Simulation summary

According to PBE0-D3(BJ), the gas-phase reaction WO2(OiPr)2 → WO2(OiPr) + OiPr has a length of the W-O bond to the dissociating ligand before dissociation of 1.854 angstrom, an overall Wiberg-Mayer bond order between the leaving ligand and the rest of the complex of 0.92, a compliance-based force constant of the bond that breaks of 453 N/m, a q_Bader(leaving ligand) in the reactant of -0.52 e and an electronic dissociation energy to frozen fragments of 477 kJ mol⁻¹.